[LDA] In2SnGeGa2Te6 (space group Amm2, orthorhombic) (remark: doubtful: it includes the strain energy of another functional's geometry): mixing energy relative to InGeGaTe3 and InSnGaTe3 in the I4mm structure = 5.277 meV per atom